Simulation summary

barium zinc oxysulfide(11-20) surface (P3m1, no. 156), thickness t = 6.0 Å
functional: r2SCAN
conduction band minimum below the vacuum level: 1.7 eV

ordered LiBa0.5Sr0.5Sb(11-20) surface (P-3m1, no. 164), thickness t = 7.2 Å
functional: TASK
conduction band minimum below the vacuum level: 1.3 eV